Simulation summary

r2SCAN meta-GGA run on silicon substituted for molybdenum at the (103)[010] symmetrical tilt grain boundary in C11b-structured MoSi2, substituting on the most compressed Mo site, one antisite atom per 0.99 nm² (remark: not checked against measurements) finished: ΔE_seg from a substitutional site in bulk MoSi2 (negative = attractive) = -0.35 eV